DFT results

Q: What does r2SCAN+rVV10 give for the reaction Ru(dmbd)(CO)3 → Ru(dmbd)(CO)2* + CO* (Ru(dmbd)(CO)3 = tricarbonyl(2,3-dimethylbutadiene)ruthenium) at a full inhibitor layer of acetylacetone (enol) (bound by Hacac → C5H7O2* + ½ H2; 2.5 per nm²) on clean Ru(0001) surface (1.57 nm² supercell) (remark: the inhibitors move aside, over an unknown barrier)?
A: The Bader charge of the reacting C atom at the transition state is 0.57 e.

Task: estimate the RPBE//rev-vdW-DF2 result for *CH₃NCH₂ → *CH₃NCH + *H on the Al/Ir-terminated IrAl(110) facet (remark: the saddle has no imaginary mode on a rigid slab).
Answer: activation barrier from the adsorbed reactant 0.51 eV and energy of the transition state relative to the gas-phase reactant -0.14 eV

Task: estimate the r2SCAN-D4/SMD//B3LYP-D4 result for the aqueous oxidation of the Si-H bond of Si(OH)3-H by H2O2 (3 further explicit waters, etchant at 1 mol/L, multistep oxidation) (remark: this method missed its lab check).
Answer: Gibbs energy barrier at 25 °C (largest rise from the reactants or any minimum reached first) 65.4 kJ/mol and log10 of the Eyring rate per bond in s⁻¹ (25 °C, 1 mol/L of etchant) 1.3

Task: estimate the r2SCAN+rVV10 result for HNCO adsorbed on hydroxylated α-Al₂O₃(0001) with 15.3 × 10¹⁴ bridging OH per cm² (undissociated, 0.73 molecules/nm²).
Answer: net Bader charge on the adsorbate -0.07 e and vacuum level shift on adsorption 0.64 eV

Task: estimate the rev-vdW-DF2 result for Mo(110): SiHOC(CH₃)(CHC(CH₃)(O))* -> SiOC(CH₃)(CHC(CH₃)(O))* + H* (remark: not checked against measurements).
Answer: reaction energy (each species adsorbed separately) -0.14 eV

Task: estimate the ωB97X-D3(BJ) result for gaseous Fe(CO)3 (name: tricarbonyliron).
Answer: shortest Fe-C distance (center to ligand) 1.821 Å, longest Fe-C distance (center to ligand) 1.862 Å, smallest C-Fe-C angle 101 degrees and largest C-Fe-C angle 157 degrees

Q: What does r2SCAN+rVV10 give for polar orthorhombic (Pca21) ZrO2 with Ba on 6.25% of the cation sites and compensating vacancies on 3.12% of the O sites ((111) film at 0% biaxial strain, one quasi-random Zr30Ba2O62 cell)?
A: The mean Bader charge of Ba is 1.54 e, the mean Bader charge of Zr is 2.68 e and the mean Bader charge of O is -1.34 e.

Task: estimate the rev-vdW-DF2 result for the band of the skeletal bend at Ge bonded to three Ge and O (mixed with the Hf-O stretch of OH bonded to Ge and Hf; antisymmetric Hf-Cl stretch of Cl bonded to Hf; one mode per cell) at the reacting site after the step O-H* + HfCl4 → O-HfCl3* + HCl on Ge(100)-2×1 saturated with one OH and one H per dimer (OH groups aligned on one side of the row) (cell area 1.3 nm²) (remark: the product may have lower forms).
Answer: harmonic wavenumber 362 cm-1

Task: estimate the a collision-limit estimate on PBE0-D3(BJ) result for the gas-phase reaction MoO2(acac)2 → MoO(acac)2 + O (acac: acetylacetonato) (remark: not checked against measurements; a ground state's spin is unsure).
Answer: log10 of an upper bound on the high-pressure rate constant in s⁻¹ (200 °C) -39.0, log10 of an upper bound on the high-pressure rate constant in s⁻¹ (300 °C) -29.2 and log10 of an upper bound on the high-pressure rate constant in s⁻¹ (400 °C) -22.3

Q: What does DD-PBE0 give for H interstitial in amorphous Ga-Zn-O (Ga:Zn = 1:2) (model 7 (156 atoms/cell)) (remark: a learned potential made the glass; the activation energy is too high, to judge by measurements)?
A: The long-range migration barrier from the deepest site (charge +1) is 1.49 eV.

Q: What does a collision-limit estimate on PBE0-D3(BJ) with Lindemann falloff give for the gas-phase reaction ZrCp2Cl2 → ZrCpCl2 + Cp (remark: not checked against measurements)?
A: The log10 of an upper bound on the rate constant in s⁻¹ (300 °C, in 100 Pa of N2) is -11.8.

Q: What does rev-vdW-DF2 give for bond cleavage in adsorbed SiH₂N(C(CH₃)(NCH(CH₃)₂))(CH(CH₃)₂) yielding the adsorbates SiHN(C(CH₃)(NCH(CH₃)₂))(CH(CH₃)₂) and H on CoSi₂(110) with mixed Co/Si termination (remark: not checked against measurements)?
A: The reaction energy (each species adsorbed separately) is 0.03 eV.

Task: estimate the DD-r2SCAN result for a W substitutional on Zr in baddeleyite (O₂Zr) (net magnetization 2 μB (q = 0), 3 μB (q = -1)).
Answer: mass-weighted displacement ΔQ between the charge states (0/-1) 3.67 amu^½ Å and largest displacement of an atom between the charge states (0/-1) 0.35 Å

Task: estimate the r2SCAN+rVV10 result for the reaction N-H* + InMe3 → N-InMe2* + CH4 (first ligand exchange) on NH₂/NH-terminated β-Si₃N₄(0001) (6.0 NH₂ nm⁻², 6.0 NH nm⁻²) (1.50 nm² surface cell) (remark: not checked against measurements).
Answer: adsorption energy before reaction (negative if bound) -1.08 eV, reaction energy (from the separated reactants to the separated products) -0.83 eV, reaction energy (from the separated reactants to the separated products, at the best site found) -1.27 eV, reaction energy (from the separated reactants to the adsorbed products, before desorption) -1.03 eV and desorption energy of the gaseous product 0.20 eV

Q: What does ωB97M-V/SMD//B3LYP-D4 with 12 explicit outer waters give for [Si(OH)₄](aq) + HF(aq) = [SiF(OH)₃](aq) + H₂O (remark: not checked against measurements, and ωB97M-V/SMD's mean absolute error on binding constants is 1.8 log units)?
A: The log10 of the equilibrium constant at 25 °C is 2.5 and the standard Gibbs energy of reaction at 25 °C is -14.4 kJ/mol.

Q: What does ωB97M-V//ωB97X-D3(BJ) give for the gas-phase dissociative electron attachment e⁻ + Ir(MeCp) → Ir + MeCp⁻ (remark: not checked against measurements; includes a large, rough spin-orbit shift)?
A: The thermochemical threshold energy at 0 K is 1.22 eV.

Task: estimate the r2SCAN+rVV10 result for a free-standing (101) slab of polar orthorhombic (Pca21) Hf₀.₅Zr₀.₅O₂ with 7 cation layers (adsorbate-free, polar along c, Hf and Zr ordered in alternate layers) (remark: not checked against measurements; the k-mesh can miss a band edge).
Answer: electron affinity (from the bulk band edge, polarization's positive face) 1.17 eV and electron affinity (from the bulk band edge, polarization's negative face) 3.08 eV

Q: What does transition-state theory on r2SCAN+rVV10 (no better than guessing on published processes) give for the initial uptake of RuO4 with no inhibitor on bare Ru(0001) versus amorphous Al2O3 with 7.2 F per nm² (precursor pressure at the surface 10 Pa) (remark: this method missed its lab check on sticking probabilities; first steps on ideal surfaces, not a film's selectivity; one patch of a glass that a learned potential made; the limits are for a further step that takes 1 s or no time; the slab has a lower form; this approach missed its lab check on selectivity; uptake on Ru(0001) may be too high)?
A: The lower limit of log10 of the uptake rate on Ru(0001) over that on fluorinated Al2O3 (150 °C) is 5.9, the lower limit of log10 of the uptake rate on Ru(0001) over that on fluorinated Al2O3 (250 °C) is 5.6, the lower limit of log10 of the uptake rate on Ru(0001) over that on fluorinated Al2O3 (350 °C) is 5.3, the upper limit of log10 of the uptake rate on Ru(0001) over that on fluorinated Al2O3 (150 °C) is 15.3, the upper limit of log10 of the uptake rate on Ru(0001) over that on fluorinated Al2O3 (250 °C) is 15.7 and the upper limit of log10 of the uptake rate on Ru(0001) over that on fluorinated Al2O3 (350 °C) is 15.8.

Q: What does r2SCAN give for an O atom (bonded to 2 In and 2 Zn; to 1 In and 2 Zn without the defect; 3.88 Å from the defect) at interstitial H (charge -1; as a hydroxyl; nearest metals Zn at 2.5 Å, Zn at 2.6 Å, In at 2.7 Å, In at 2.9 Å and Zn at 2.9 Å) in amorphous oxide with a metal composition of In:Ga:Zn = 2:1:3 (remark: such values missed their lab check; a learned potential made the glass; it may ionize in a larger cell; metals trap two of the electrons, and in HSE06 such forms are almost never as stable as charge +1)?
A: The quadrupole coupling C_Q of ¹⁷O is -2.31 MHz and the field-gradient asymmetry η is 0.37.

Task: estimate the HISS result for a peroxo species hosting self-trapped holes (charge state +2) in amorphous In-Ga-Zn-O (cation composition 10:1:1) (in the few-Å vicinity of a VBM O atom, initially threefold coordinated (Zn 1.87 Å, In 2.05 Å, In 2.32 Å)) (remark: a learned potential made the glass; not checked against measurements, and a related check on crystals missed; one site in one model).
Answer: transition level below conduction band (+2/0) 1.56 eV and transition level above valence band (+2/0) 1.42 eV

Q: What does LAK on r2SCAN geometries give for a Zn atom (bonded to 4 O; 3.78 Å from the defect) at an O vacancy (charge 0; the missing O was bonded to 1 Ga and 3 Zn; nearest metals Zn at 1.7 Å, Zn at 1.8 Å, Ga at 1.8 Å, Zn at 2.6 Å and In at 3.4 Å) in InGaZnO₄ in the amorphous state (remark: such values missed their lab check; a learned potential made the glass)?
A: The quadrupole coupling C_Q of ⁶⁷Zn is 27.6 MHz.

Q: What does r2SCAN+rVV10 give for MoCl5 adsorbed on a full inhibitor layer of butanethiol (bound by BuSH → C4H9S* + H*; 0.7 per nm²) on amorphous SiO₂ after drying, with exposed, strained Si and a free OH coverage of 1.4 per nm² (1.45 nm² supercell) (remark: not checked against measurements; one patch of a glass that a learned potential made; the slab has a lower form)?
A: The molecular adsorption energy (negative if bound) is -0.95 eV.

Task: estimate the HSE06+D3(BJ)//r2SCAN+rVV10 result for Cu_6 on H-terminated Si(100)-(2×1), one H per dimer atom (minimum-energy configuration found, non-reacted with the surface) (remark: the same calculation in r2SCAN+rVV10 missed its lab check; rests on an intact structure that is metastable against reacting with the surface).
Answer: binding energy per atom against free atoms (positive if bound) 2.42 eV and energy to split into adsorbed clusters of 4 and 2 atoms 1.05 eV

Q: What does r2SCAN give for an O atom (bonded to 2 In and 2 Zn; 2.75 Å from the defect) at an O vacancy (charge +2; the missing O was bonded to 1 In and 3 Zn; nearest metals Zn at 2.0 Å, Zn at 2.3 Å, In at 2.4 Å, Zn at 2.6 Å and Zn at 3.3 Å) in amorphous oxide with a metal composition of In:Ga:Zn = 1:1:4 (remark: not checked against measurements; a learned potential made the glass; without the cell's charged background, about 0.2 eV higher per unit of positive charge; with the core hole its sign may differ)?
A: The initial-state O 1s binding-energy shift (relative to its element's mean in the defect-free film) is 0.65 eV and the initial-state O 1s binding-energy shift (relative to the same atom without the defect) is 0.61 eV.

Task: estimate the r2SCAN result for the Σ51 (1 1 10)[1-10] symmetric tilt grain boundary in bcc Ta (remark: not checked against measurements).
Answer: work of separation 4.55 J/m²

Task: estimate the PW6B95-D3(BJ)//ωB97X-D3(BJ) result for the gas-phase oxygen transfer Ru(C2H5)Cp(CO) + N2O → RuO(C2H5)Cp(CO) + N2 (remark: the same calculation in ωB97M-V missed its lab check on transition metals' reaction enthalpies).
Answer: reaction enthalpy at 298 K -80.3 kJ/mol

Task: estimate the rev-vdW-DF2 result for acac adsorbed on Rh(211) (acac: acetylacetonate).
Answer: shortest bond from adsorbate O to surface Rh 2.02 Å, shortest bond from adsorbate C to surface Rh 2.15 Å, longest C-C bond length within the adsorbate 1.51 Å and longest C-O bond length within the adsorbate 1.33 Å

Q: What does r2SCAN give for NiAl intermetallic (Pm-3m) (under equibiaxial tensile strain in the (100) plane, relaxed along the normal) (remark: past the first instability in r2SCAN)?
A: The strain normal to the plane (at 8% biaxial strain) is -7.1 %, the strain normal to the plane (at 10% biaxial strain) is -7.9 %, the strain normal to the plane (at 12% biaxial strain) is -8.7 %, the strain normal to the plane (at 14% biaxial strain) is -9.2 %, the strain normal to the plane (at 16% biaxial strain) is -9.7 % and the strain normal to the plane (at 18% biaxial strain) is -10.1 %.

Q: What does r2SCAN+rVV10//rev-vdW-DF2 give for the reaction Al(C2H5)3* → Al(C2H5)2* + C2H5* on Al-terminated θ-CuAl2(001) precovered with 1.1 dmap per nm² (1.83 nm² cell, dmap: 1-dimethylamino-2-propoxide) (remark: the same calculation in rev-vdW-DF2 missed its lab check on clean surfaces' barriers; the saddle has no imaginary mode on a rigid slab; the saddle is mainly another motion than the bond's breaking)?
A: The energy of the transition state relative to the gas-phase reactant is -1.14 eV.

Task: estimate the a mean-field microkinetic model on RPBE//rev-vdW-DF2 (worse than guessing on published processes) result for thermal ALD of IrSi on Si-terminated IrSi(011) (axes b < a < c) from Ir(C2H4)2Cp, then SiH4, then H2 (doses: 10 Pa for 2 s then 100 Pa for 10 s then 100 Pa for 10 s, with 5 s purges) (remark: this model missed its lab check; growth from the precursor alone may be false; the model has no sink for the precursor's carbon, so any that stays limits growth; no growth of IrSi; that may be false, as this functional puts deposition too far uphill).
Answer: net Ir growth per cycle (200 °C) 0.00 atoms/nm², net Si growth per cycle (200 °C) 0.00 atoms/nm², net Ir growth per cycle (300 °C) 0.00 atoms/nm², net Si growth per cycle (300 °C) 0.00 atoms/nm², net Ir growth per cycle (400 °C) 0.00 atoms/nm² and net Si growth per cycle (400 °C) 0.00 atoms/nm²

Task: estimate the ωB97M-V//PBE0-D3(BJ) result for the gas-phase reaction RuCl3 → RuCl2 + Cl (remark: not checked against measurements; spin-orbit coupling is treated only roughly).
Answer: bond dissociation enthalpy at 298 K 228.7 kJ/mol, Gibbs energy of reaction at 298 K and 1 bar 198 kJ/mol, Gibbs energy of reaction at 500 K and 1 bar 177 kJ/mol and Gibbs energy of reaction at 700 K and 1 bar 155 kJ/mol

Q: What does LAK on r2SCAN geometries give for an O atom (bonded to 3 In and 1 Zn; 3.09 Å from the defect) at interstitial H (charge -1; as H on metal; nearest metals Zn at 1.6 Å, In at 2.1 Å, In at 2.9 Å, In at 3.0 Å and In at 3.1 Å) in amorphous oxide with a metal composition of In:Ga:Zn = 4:2:3 (remark: such values missed their lab check; a learned potential made the glass; usually not the lowest form at this charge)?
A: The quadrupole coupling C_Q of ¹⁷O is -1.60 MHz.